DFT results

formula; symmetry; functional; mean atomic volume [A^3/atom]
Tb-Ni-In compound TbNi2In; Fm-3m, #225; r2SCAN; 16.9